Calculated properties

At the PBE0-D3(BJ)//ωB97X-D3(BJ) level, the gas-phase DI channel e⁻ + AsClBr2 → 2e⁻ + AsClBr⁺ + Br (remark: not checked against measurements) shows a thermochemical threshold energy at 0 K of 11.12 eV.

According to optB88-vdW//rev-vdW-DF2, Ir(CH2CHCH2)(CO)2* → Ir(CO)2* + CH2CHCH2* on Si-terminated IrSi(011) (b < a < c) (remark: this method puts whole depositions too far uphill) has a reaction energy (each species adsorbed separately) of -0.76 eV.

According to r²SCAN+rVV10, the etch step (*N)2(*NH)Si(OCH3) + HF(g) + H2O(g) → (*N)2(*NH)SiF + CH3OH(g) + H2O(g) (HF replacing OCH3, with H2O as the proton's relay) on β-Si3N4(0001) with 6.0 NH2 and 6.0 NH per nm² (1.50 nm² cell) has a Si-F distance at the transition state (a bond that the reaction forms) of 1.73 Å, a O-H distance at the transition state (a bond that the reaction forms, shorter of two) of 0.97 Å, a O-H distance at the transition state (a bond that the reaction forms, longer of two) of 1.02 Å, a F-H distance at the transition state (a bond that the reaction breaks) of 2.35 Å, a O-H distance at the transition state (a bond that the reaction breaks) of 1.58 Å and a Si-O distance at the transition state (a bond that the reaction breaks) of 2.23 Å.

At the r²SCAN+rVV10 level, the reaction Si-H* + BCl3 → Si-BCl2* + HCl (ligand exchange on a hydrogen-ended surface) on Si(111) with each surface Si atom capped by one hydrogen atom (cell area 1.15 nm²) (remark: its k-points omit Γ, so the gap may be too wide) shows a lowest unoccupied level of the slab (after the step, with any gaseous product gone, relative to vacuum) of -3.73 eV.

At the LAK on r²SCAN geometries level, a Zn atom (bonded to 4 O; 2.62 Å from the defect) at interstitial H (charge -1; as H on metal; nearest metals Zn at 1.7 Å, Zn at 1.7 Å, Zn at 2.6 Å, Ga at 2.6 Å and Zn at 3.4 Å) in amorphous gallium zinc oxide with an atomic Ga:Zn ratio of 1:2 (remark: such values missed their lab check; a learned potential made the glass; usually not the lowest form at this charge) shows a quadrupole coupling C_Q of ⁶⁷Zn of -33.2 MHz.

At the r²SCAN + T-matrix level, substitutional Sc on the Si site in 4H-SiC (4H polytype, quasicubic silicon site, -1 charge state) (remark: not checked against measurements; the defect's scattering is probably a little low; a weak resonance can come from the cell's size) shows a resonant phonon-scattering frequency of 5.5 THz.

According to r²SCAN+rVV10, Fe(CO)5 on hydroxylated α-Al2O3(0001) with 15.3 bridging OH per nm² (molecular adsorbate, areal density 0.73 nm⁻²) (remark: not checked against measurements) has an adsorption energy (negative if bound) of -0.62 eV.

According to ωB97X-D3(BJ), gaseous IrOBr2⁻ (triplet, anion of: dibromooxoiridium) has a harmonic wavenumber (mode 1 of 6 in ascending order) of 68 cm-1, a harmonic wavenumber (mode 2 of 6 in ascending order) of 96 cm-1, a harmonic wavenumber (mode 3 of 6 in ascending order) of 101 cm-1, a harmonic wavenumber (mode 4 of 6 in ascending order) of 213 cm-1, a harmonic wavenumber (mode 5 of 6 in ascending order) of 237 cm-1 and a harmonic wavenumber (mode 6 of 6 in ascending order) of 981 cm-1.

At the transition-state theory on HSE06-D3(BJ)//r²SCAN+rVV10 level, the reaction O-H* + HfI4 → O-HfI3* + HI at a full inhibitor layer of acetic acid (bound by AcOH + OH* → C2H3O2* + H2O; 3.4 per nm²), less one molecule per cell, on a-SiO2 slab with 4.1 surface OH per nm² (1.45 nm² supercell, gas pressure 10 Pa) (remark: not checked against measurements; an unconfirmed saddle; one patch of a glass that a learned potential made; the separated products may be too high; the slab has a lower form; with estimated vibrations) shows a log10 of the net rate per site in s⁻¹, ignoring competing reactions (150 °C) of 4.0, a log10 of the net rate per site in s⁻¹, ignoring competing reactions (250 °C) of 3.9 and a log10 of the net rate per site in s⁻¹, ignoring competing reactions (350 °C) of 3.9.

According to DFT (PBEsol), Cl on O's site in a stack of amorphous HfO2 between TaN(001) electrodes with 4.8 more O per nm² (interface 1, 2.0 Å from the electrode's outermost plane, site bonded to 2 Hf and 1 Ta, 8.0×10¹³ /cm²) (remark: one site in one model) has a number of Bader electrons that the electrode gains from the defect of 0.40 and a Bader charge of the Cl atom of -0.69 e.

According to DFT (PBEsol), polar orthorhombic (Pca21) HfO2 with Sc on 6.25% of the cation sites and Nb on 6.25% of the cation sites (stress-free, one quasi-random Hf28Sc2Nb2O64 cell, uniform polarization reversal through the tetragonal structure) (remark: the same calculation in r2SCAN+rVV10 missed its lab check; real films switch at far lower fields) has an intrinsic coercive field from the path's steepest slope (forward) of 17.9 MV/cm and an intrinsic coercive field from the path's steepest slope (backward) of 18.1 MV/cm.

At the rev-vdW-DF2 level, the reaction 2 RuAl(s) + Al(C2H5)3(g) → Ru2Al3(s) + 9/4 C(s) + 15/4 CH4(g) (remark: this method missed its lab check, putting depositions too far uphill) shows an electronic reaction energy of -3.03 eV, a reaction free energy with each gas at 1 bar (200 °C) of -4.48 eV, a reaction free energy with each gas at 1 bar (300 °C) of -4.75 eV and a reaction free energy with each gas at 1 bar (400 °C) of -5.01 eV.

According to r²SCAN+rVV10, a single Mo adatom on the Ta(110) surface alloy with 25 at.% Pb in the outermost layer (remark: this method missed its lab check on metal adatoms; the adatom is metastable, as it's lower once it enters or rearranges the surface; the added element's arrangement is assumed) has an adsorption energy from the free atom (negative if bound) of -3.922 eV.

At the transition-state theory on CCSD(T)//PBE0-D3(BJ) level, the gas-phase reaction Sb(OEt)3 → Sb(OH)(OEt)2 + C2H4 (remark: not checked against measurements) shows a log10 of the high-pressure rate constant in s⁻¹ (200 °C) of -15.2, a log10 of the high-pressure rate constant in s⁻¹ (300 °C) of -10.1 and a log10 of the high-pressure rate constant in s⁻¹ (400 °C) of -6.6.

At the B2GP-PLYP-D3(BJ)//ωB97X-D3(BJ) level, the gas-phase dissociative ionization e⁻ + Rh(hfac)(CO) → Rh(hfac) + CO⁺ + 2 e⁻ (hfac: hexafluoroacetylacetonato) (remark: not checked against measurements; a ground state's spin is unsure) shows a thermochemical threshold energy at 0 K of 16.27 eV.

At the PBE0-D3(BJ)//ωB97X-D3(BJ) level, gaseous CoO(OH) (name: hydroxooxocobalt) (remark: not checked against measurements) shows a vertical electron affinity of 2.17 eV, an adiabatic electron affinity of 2.22 eV and an anion vertical detachment energy of 2.33 eV.